AlCl3 on amorphous SiO2 bearing 4.1 nm⁻² F (non-dissociative adsorption, θ = 0.69 nm⁻²) was studied in r²SCAN+rVV10 (remark: not checked against measurements; one small patch, and a learned potential made the glass; the surface is metastable, as it has a lower form), where its adsorption energy per half Al$_{2}$Cl$_{6}$ molecule consumed, free Al$_{2}$Cl$_{6}$ as reference equals -0.18 eV.

Within r²SCAN on r²SCAN+rVV10 geometries, the adsorbed product of the step O-H* + HfCl4 → O-HfCl3* + HCl on a-HfO$_{2}$ (6.7 OH/nm²) (coverage 0.84 per nm²) (remark: one small patch, and a learned potential made the glass; the product may have lower forms) is found to have an adsorption-induced vacuum level shift ΔE$_{vac}$ (relative to the surface without adsorbate) of 1.28 eV.

An In atom (bonded to 4 O; 2.90 Å from the defect) at an O vacancy holding one H (charge +1; as H on metal; the missing O was bonded to 3 In and 1 Zn; nearest metals In at 1.8 Å, In at 2.5 Å, In at 2.8 Å, In at 2.9 Å and Zn at 3.0 Å) in low-density a-InGaZnO$_{4}$ model with ρ = 5.53 g·cm⁻³ was studied in HSE06 on r²SCAN geometries (remark: such values missed their lab check, which had only other elements; a learned potential made the glass), where its ¹¹⁵In C_Q equals 199 MHz.

Within hybrid DFT (HSE06), wz-Zn$_{0.67}$Mg$_{0.33}$O with 2.08% of the O sites vacant and no compensating defects (stress-free, one quasi-random Zn32Mg16O47 cell) (remark: not checked against measurements) is found to have a clamped static relative permittivity perpendicular to the c axis of 7.51 and a clamped static relative permittivity along the c axis of 8.49.

Within r²SCAN + transition-state theory with r²SCAN vibrations, interstitial nickel in Ni$_{5}$Al$_{3}$ (Cmmm) (with the a axis shorter than b) (remark: this method missed its lab check on diffusion in compounds) is found to have a lg D of the migrating defect in the [100] direction (a axis), D in cm² s⁻¹, 300 °C of -6.8.

yttrium-doped tetragonal ZrO$_{2}$ (space group P42/nmc) with Y on 6.25% of its cation sites and compensating vacancies on 1.56% of its O sites (clamped to the polar phase's (001) plane at -2% biaxial strain, in its own lowest orientation, one quasi-random Zr30Y2O63 cell) was studied in DFT (r2SCAN) (remark: not checked against measurements), where its pseudocubic short-axis length equals 4.986 angstrom, its pseudocubic lattice parameter b$_{pc}$, with a$_{pc}$ ≤ b$_{pc}$ ≤ c$_{pc}$ equals 5.151 angstrom and its longest pseudocubic lattice parameter equals 5.190 angstrom.

Within DFT (PBEsol), Zr_W at the 1/2⟨111⟩ edge dislocation in W (Im$\bar{3}$m) (Burgers vector 1/2⟨111⟩, line along ⟨112⟩, glide plane (110), one defect per 7.7 Å of line) (remark: the same calculation in r2SCAN missed its lab check) is found to have a binding energy to the dislocation (positive = attractive) of 1.17 eV.

tris(N,N'-diisopropylformamidinato)indium adsorbed on bare Cu(111) (coverage 0.67 per nm², intact) was studied in r²SCAN+rVV10, where its shortest bond length between an H atom of the adsorbate and an Cu atom of the surface equals 1.93 angstrom, its largest change in C-H bond length on adsorption equals 0.037 angstrom, its largest change in In-N bond length on adsorption equals 0.031 angstrom and its largest change in carbon-carbon bond length on adsorption equals -0.012 angstrom.

Si-H bond oxidation by H$_{2}$SO$_{5}$ in aqueous solution (Si cluster model Si(SiH$_{3}$)$_{3}$-H) (3 further explicit waters, etchant at 1 mol/L, its parts already together, one-step oxidation) was studied in ωB97M-V/SMD//B3LYP-D4 (remark: this method missed its lab check; probably too high, as this functional overestimates saddles with a long O-O bond), where its Gibbs energy of the transition state relative to the separated reactants (Si-O forms, H-O forms, Si-H breaks, O-O breaks and H transfer, 25 °C) equals 139.4 kJ/mol.

Within transition-state theory on r²SCAN+rVV10, trihydrido(trimethylamine)aluminium adsorbed on a full inhibitor layer of aniline (bound by aniline → C6H6N* + ½ H2; 1.9 per nm²), less one molecule per cell, on clean Ru(0001) surface (1.57 nm² cell, gas at 10 Pa) (remark: not checked against measurements; with estimated vibrations) is found to have a log10 of the equilibrium site occupancy (fraction of sites) by the intact molecule at 250 °C, neglecting reactions of 0.0.

Within hybrid DFT (HSE06), a substitutional gold impurity in diamond cubic Si (in its lowest form at each charge) (remark: the spin is unsure) is found to have a Fermi level above E$_{V}$ at which the stable charge state changes between +1 and 0, for a hydrostatic volume change of -1.5% of 0.323 eV, a Fermi level above E$_{V}$ at which the stable charge state changes between +1 and 0, for a hydrostatic volume change of +1.5% of 0.324 eV, a defect level (+1/0) above E$_{v}$ with -2% biaxial strain in the (001) plane, in the energetically preferred orientation of 0.330 eV, a defect level (+1/0) above E$_{v}$ with +2% biaxial strain in the (001) plane, in the energetically preferred orientation of 0.095 eV and a thermodynamic transition level (+1/0) relative to the valence band maximum, uniaxial stress along [110] giving +1% strain, energetically preferred orientation of 0.244 eV.

The reaction OH* + Hacac → acac* + H2O (Hacac = acetylacetone (enol)) on a-Al$_{2}$O$_{3}$ (7.2 OH/nm²) (1.11 nm² cell) was studied in HSE06-D3(BJ)//r²SCAN+rVV10 (remark: not checked against measurements; one patch of a glass that a learned potential made; the slab has a lower form), where its reaction energy from the separated reactants to the separated products, with the surface annealed equals -0.47 eV.

Within DFT (r2SCAN), diffusion of N in bulk bcc Mo (remark: this method missed its lab check) is found to have a sum of migration energy and any defect formation energy of 0.79 eV.

Within ωB97M-V//ωB97X-D3(BJ), the gas-phase dissociation ZnCpMe⁻ (rearranged) → ZnCp⁻ + CH3 (remark: not checked against measurements; the ion is at best metastable) is found to have a dissociation energy at 0 K of 1.02 eV.

gaseous WFCl⁻ (quartet, anion of: chlorofluorotungsten) was studied in B2GP-PLYP-D3(BJ)//ωB97X-D3(BJ) (remark: the doublet is spin-contaminated, so the true gap may differ much; a ground state's spin is unsure), where its electronic spin-state splitting E$_{doublet}$ − E$_{quartet}$ equals 0.45 eV.

Within rev-vdW-DF2 with HSE06 band edges, magnesium incorporated on the arsenic sublattice in As$_{2}$Se$_{3}$ (C2/m) (on the 4i site with 6 Se neighbours at a mean 2.68 Å, with the pure elements as reservoirs) (remark: not checked against measurements) is found to have a formation energy for E$_{F}$ in the middle of the band gap of -2.10 eV and a most stable charge state with the Fermi level at midgap of -1 e.

a pair of neutral Ni and Os atoms in vacuum (lowest electronic state found, classical scattering by the repulsive part of the potential, by centre-of-mass energy) was studied in scalar-relativistic ωB97M-V (remark: not checked against measurements), where its diffusion cross-section Q⁽¹⁾ at E = 100 eV equals 4.07 Å², its diffusion cross-section Q⁽¹⁾ at E = 300 eV equals 2.69 Å², its diffusion cross-section Q⁽¹⁾ at E = 1000 eV equals 1.58 Å² and its diffusion cross-section Q⁽¹⁾ at E = 3000 eV equals 0.894 Å².

an isolated slab with 8 metal-atom layers built from bulk ferroelectric Pca21 Hf$_{0.5}$Zr$_{0.5}$O$_{2}$ in the (101) orientation (polar axis c, Hf and Zr in alternate planes, with 4 H2O taken up on each face per 37 Å² cell) was studied in r²SCAN+rVV10 (remark: not checked against measurements; it may have no barrier to the lower form; only metastable), where its effective co-ordination number of cation layer 1, counting inwards from the face with positive bound polarisation charge equals 6.4, its effective co-ordination number of cation layer 2, counting inwards from the face with positive bound polarisation charge equals 6.6, its effective co-ordination number of cation layer 3, counting inwards from the face with positive bound polarisation charge equals 6.6, its effective co-ordination number of cation layer 4, counting inwards from the face with positive bound polarisation charge equals 6.4, its effective co-ordination number of cation layer 5, counting inwards from the face with positive bound polarisation charge equals 6.5 and its effective co-ordination number of cation layer 6, counting inwards from the face with positive bound polarisation charge equals 6.4.

Within scalar-relativistic MP2, a pair of neutral P and Ge atoms in vacuum (lowest electronic state found, relative to the separate atoms) (remark: not checked against measurements) is found to have an interaction energy at a separation of 1.1 Å of 47.46 eV, an interaction energy at a separation of 1.2 Å of 30.39 eV, an interaction energy at a separation of 1.3 Å of 18.60 eV, an interaction energy at a separation of 1.4 Å of 10.48 eV, an interaction energy at a separation of 1.5 Å of 5.002 eV and an interaction energy at a separation of 1.6 Å of 1.419 eV.

Within optB88-vdW//rev-vdW-DF2, monoclinic ZrO$_{2}$ (remark: not checked against measurements) is found to have a ΔH$_{f}$(298 K) from Zr(s) and O$_{2}$(g, 1 bar), harmonic approximation of -3.715 eV atom⁻¹.

Within rev-vdW-DF2, the reaction WOCl4* → WCl4* + O* on Si-terminated tetragonal WSi2(112) (remark: the surface itself rearranges; a lower path, on which other bonds change too, may exist; a reactant or product has no intact minimum) is found to have a TS W···O distance (bond cleavage) of 2.21 angstrom, a magnitude of the imaginary frequency at the transition state in the rigid-slab approximation of 114 cm-1, a net atomic Bader charges summed over the adsorbate in the transition state of -2.49 e and a ZPE correction to E$_{a}$,fwd of -0.03 eV.

Within ωB97M-V//PBE0-D3(BJ), the gas-phase reaction CF3CHCHC(CF3)O → CF2CHCHC(CF3)O + F (remark: not checked against measurements) is found to have a molar reaction enthalpy at 298 K of 435.8 kJ mol⁻¹.

Within harmonic transition-state theory on r²SCAN+rVV10//rev-vdW-DF2, NiO(CH$_{2}$CHCH$_{2}$)* dissociation into NiO* and CH$_{2}$CHCH$_{2}$* on Ni(111) (remark: the same calculation in rev-vdW-DF2 missed its lab check on barriers) is found to have a base-10 logarithm of the forward reaction rate constant in s⁻¹ at 200 °C of 4.4, a base-10 logarithm of the forward reaction rate constant in s⁻¹ at 300 °C of 6.0, a base-10 logarithm of the forward reaction rate constant in s⁻¹ at 400 °C of 7.1 and a base-10 logarithm of the per-site reverse rate constant in s⁻¹ at 300 °C and unit coverages of 9.1.

The etch step (*Ge)2(*GeH)SiF + HF(g) → (*Ge)2SiF2 + *GeH2 (HF breaking the Si-Ge dimer bond) on Si$_{0.5}$Ge$_{0.5}$(100) 2×1 with a single H bonded to each dimer atom (at a site where one Si atom starts bonded to F at 1.61, Ge at 2.38, Ge at 2.39, Ge at 2.45 Å, 1.22 nm² cell) was studied in r²SCAN+rVV10 (remark: one random arrangement of the alloy), where its silicon-fluorine distance in the transition-state geometry, for the bond that forms equals 2.06 angstrom, its germanium-hydrogen distance in the transition-state geometry, for the bond that forms equals 2.08 angstrom, its interatomic F-H distance in the activated complex (bond cleaved by the reaction) equals 1.00 angstrom, its interatomic Si-Ge distance in the activated complex (bond cleaved by the reaction) equals 2.98 angstrom and its lower limit of the imaginary vibrational frequency at the transition state equals 264 cm-1.

Within PBEsol on r²SCAN geometries, ruthenium diffusing interstitially in CoSi$_{2}$ (Fm$\bar{3}$m) (remark: not checked against measurements) is found to have an E$_{m}$ (3D) of 2.69 eV and an E$_{sol}$ of Ru at the highest saddle point (μ_Ru = E$_{bulk}$) of 2.14 eV.

Within RPBE on rescaled r²SCAN geometries, hydrogen trapped by the titanium vacancy in RuTi (Pm$\bar{3}$m) (H next to 2 Ru and 2 Ti, including the vacancy's formation, H taken from H2 gas, removed Ti referred to the pure element) (remark: not checked against measurements) is found to have a solution energy E$_{sol}$ excluding zero-point energy of 3.15 eV.

CCN* → CN* + C* on Al/Sc-terminated Al$_{3}$Sc(111) was studied in rev-vdW-DF2, where its stretched C–C distance of the dissociating bond in the transition state equals 2.04 angstrom, its magnitude of the imaginary frequency at the transition state in the rigid-slab approximation equals 277 cm-1, its net atomic Bader charges summed over the adsorbate in the transition state equals -3.75 e and its ZPE correction to E$_{a}$,fwd equals -0.07 eV.

Within a collision-limit estimate on r²SCAN-D4//PBE0-D3(BJ), the gas-phase reaction [Hf(NHMe)4]2 → 2 Hf(NHMe)4 (remark: not checked against measurements) is found to have an upper-bound log10 k(p→∞) at 200 °C, with k in s⁻¹ of 5.9, an upper-bound log10 k(p→∞) at 300 °C, with k in s⁻¹ of 8.7 and an upper-bound log10 k(p→∞) at 400 °C, with k in s⁻¹ of 10.6.

the reaction Al(CH3)BrCl* → AlBrCl* + CH3* on Al-terminated Al3Ta(110) was studied in harmonic transition-state theory on RPBE//rev-vdW-DF2 (remark: the saddle has no imaginary mode on a rigid slab), where its base-10 logarithm of the forward reaction rate constant in s⁻¹ at 200 °C equals 4.0, its base-10 logarithm of the forward reaction rate constant in s⁻¹ at 300 °C equals 5.5, its base-10 logarithm of the forward reaction rate constant in s⁻¹ at 400 °C equals 6.5, its base-10 logarithm of the per-site reverse rate constant in s⁻¹ at 300 °C and unit coverages equals 9.1 and its log10 of the reactive sticking probability at 300 °C equals -2.3.

The reaction O-[C6H11]* + MoO2Cl2 → O-MoOCl2(O[C6H11])* at a full inhibitor layer of 3-hexyne (bound by hexyne + H* → C6H11*; 2.7 per nm²), less one molecule per cell, on a-TiO$_{2}$ (4.1 OH/nm²) (1.46 nm² cell) was studied in optB88-vdW//r²SCAN+rVV10 (remark: not checked against measurements; one patch of a glass that a learned potential made), where its E$_{TS}$ relative to the separated reactants equals 0.62 eV, its E$_{TS}$ − E$_{IS}$, with the adsorbed state as initial state (IS) equals 1.61 eV and its ΔE, separated reactants → adsorbed products equals -1.15 eV.

Within LAK on r²SCAN geometries, an O atom (bonded to 1 In, 1 Ga and 1 Zn at 1.84 to 2.09 Å) in amorphous In-Ga-Zn-O (In:Ga:Zn = 1:3:2) (defect-free, quenched sample 4) (remark: such values missed their lab check; a learned potential made the glass) is found to have a ¹⁷O quadrupolar coupling constant C_Q of 4.67 MHz.

Within hybrid DFT (HSE06), Pca2_1 ZrO$_{2}$:(Y,Ce) with 12.5% Y and 6.25% Ce on the cation sublattice and 3.12% charge-compensating V_O on the O sublattice (stress-free, one quasi-random Zr26Y4Ce2O62 cell, single domain, axis 1 the long one and 3 along the polarization as counted from fluorite) (remark: not checked against measurements; the polar phase is strongly distorted) is found to have a second-order elastic constant C11 of 317 GPa, a second-order elastic constant C22 of 390 GPa, a second-order elastic constant C33 of 380 GPa, a second-order elastic constant C23 of 123 GPa, a second-order elastic constant C13 of 90 GPa and a second-order elastic constant C12 of 112 GPa.